Simulation summary

Within HSE06, a substitutional Pd atom (PdGe) in diamond-cubic Ge (spin-polarized, total moment 0 μB at charge state 0 and 1 μB at charge state -1) (remark: the spin is unsure; such energies were too low in their lab check) is found to have a vertical PL energy, conduction band electron captured by the defect at q = 0 of 0.23 eV, a vertical absorption energy for exciting an electron from the defect at charge -1 to the conduction band of 0.49 eV, a photon energy of vertical emission on hole capture at charge -1, if radiative of 0.30 eV and a vertical valence-band-to-defect transition energy, initial charge 0 of 0.56 eV.
A Zn atom (neighbours O at 1.86, 1.88 and 1.89 Å; nearest metal Zn at 2.98 Å; 2.13 Å from the defect) at an O vacancy (charge +2; the missing O was bonded to 4 Zn; nearest metals Zn at 1.8 Å, Zn at 2.1 Å, Zn at 2.4 Å, Zn at 2.5 Å and Ga at 3.0 Å) in amorphous GaZnO_x (Ga/Zn = 1/1) was studied in r2SCAN (remark: not checked against measurements; a learned potential made the glass; without the cell's charged background, about 0.2 eV higher per unit of positive charge; with the core hole its sign may differ), where its initial-state ΔBE(Zn 1s) vs. the Zn mean in the defect-free film equals 0.59 eV and its Zn 1s BE shift (initial state only, same atom, defective minus pristine) equals 0.60 eV.